Computed values

compound  symmetry  case  measured  theory  remark  result
Ga2Mg2Pt3  R-3m, rhombohedral  -  -  mBEEF  -  N(E) within ~0.4 eV of EF 0.235 states/eV per atom
Ga2PdSrZn  I-4m2, tetragonal  V_Pd^× defect, 25-atom simulation cell  -  DFT (r2SCAN)  -  N(E) within ~0.4 eV of EF 0.454 states/eV per atom
Zr6CO2  P-31m  -  -  hybrid DFT (HSE06)  -  N(E) within ~0.4 eV of EF 0.585 states/eV per atom; G_Hill 68.16 GPa; isotropic Young's modulus in the Voigt–Reuss–Hill (VRH) scheme 180.5 GPa; c11 288.6 GPa; c12 119.8 GPa; c13 106.6 GPa
Al4Ni2Rh  I4/mmm, tetragonal  -  -  DFT (r2SCAN)  -  N(E) within ~0.4 eV of EF 0.773 states/eV per atom
Co12P7Zr2  P-6, hexagonal  Nb_Zr defect (18-fold site), 1 out of 4  -  r2SCAN+rVV10  -  N(E) within ~0.4 eV of EF 0.409 states/eV per atom; spin polarization ratio near the Fermi energy 15.92 %; total spin magnetic moment of the cell 15.8 μB; highest spin moment of any atom 1.254 μB
MoNbSe6W  Cm, monoclinic  -  -  TM  -  N(E) within ~0.4 eV of EF 0.383 states/eV per atom
In7Y  Fm-3m, cubic  -  -  DFT (LDA)  -  N(E) within ~0.4 eV of EF 0.489 states/eV per atom
Mn2S6Ta  -  2D form  -  DFT (r2SCAN)  -  N(E) within ~0.4 eV of EF 0.287 states/eV per atom; spin polarization ratio near the Fermi energy -59.39 %; highest spin moment of any atom 2.782 μB
LiO2  Pa-3  -  -  PBEsol+D3(BJ)  -  N(E) within ~0.4 eV of EF 1.192 states/eV per atom
ZrRhPdAl  I-4m2  neutral Zr vacancy, 32-atom cell  -  DFT-PBEsol  doubtful: the average over energy may be far from the value at the Fermi level itself, and can even change the other way  N(E) within ~0.4 eV of EF 0.450 states/eV per atom
D022 Pt3V  I4/mmm, tetragonal  -  Pt3V (phase not stated): ordered moment 1 μB (for V, 1.7 K, atomically ordered)  DFT-PBEsol  -  N(E) within ~0.4 eV of EF 0.932 states/eV per atom; spin polarization ratio near the Fermi energy 17.98 %; highest spin moment of any atom 0.534 μB
Ge7Ta10  P-31m, trigonal  Zn_Ge defect (6-fold site), 1 out of 14  -  hybrid DFT (HSE06)  -  N(E) within ~0.4 eV of EF 0.372 states/eV per atom
Ga2NTi6  P4/mmm, tetragonal  -  -  DFT-PBEsol  -  N(E) within ~0.4 eV of EF 1.059 states/eV per atom
L12 Cu3Pd  -  Ta_Cu defect, 1 out of 24  -  DFT (r2SCAN)  -  N(E) within ~0.4 eV of EF 0.292 states/eV per atom
SbSc4SnTe2  P2/m, monoclinic  Br_Te defect (site 1 of 2), 25% Br-doped  -  DFT (r2SCAN)  -  N(E) within ~0.4 eV of EF 0.458 states/eV per atom
Cu5PdY6  Cmmm, orthorhombic  -  -  hybrid DFT (HSE06)  -  N(E) within ~0.4 eV of EF 0.536 states/eV per atom
Rh2Sn2Sr  P4/nmm, tetragonal  V_Sr^× defect, 30-atom simulation cell  -  hybrid DFT (HSE06)  -  N(E) within ~0.4 eV of EF 0.406 states/eV per atom
Co2GeNi2Si3  Pm, monoclinic  -  -  r2SCAN+rVV10+SOC  -  N(E) within ~0.4 eV of EF 0.311 states/eV per atom
2H-NbS2  P63/mmc, hexagonal  Ru_Nb defect, 1 out of 8  -  rev-vdW-DF2  -  N(E) within ~0.4 eV of EF 0.483 states/eV per atom
Mg4Au3Ga  P4/mmm  Zn substituting for Ga, 1 in 4  -  DFT-PBEsol  doubtful  N(E) within ~0.4 eV of EF 0.263 states/eV per atom
Sr2AgGa  P21/m  Na substituting for Sr (next to 4 Ag and 3 Ga), 1 in 16  -  optB88-vdW  -  N(E) within ~0.4 eV of EF 0.708 states/eV per atom
HfScZr2  P4/mmm, tetragonal  -  -  hybrid DFT (HSE06)  -  N(E) within ~0.4 eV of EF 1.068 states/eV per atom
Mg15Si  P-6m2  -  -  OFR2  -  N(E) within ~0.4 eV of EF 0.397 states/eV per atom
La5SnZn2  I4/mcm, tetragonal  -  -  DFT-PBEsol  -  N(E) within ~0.4 eV of EF 1.252 states/eV per atom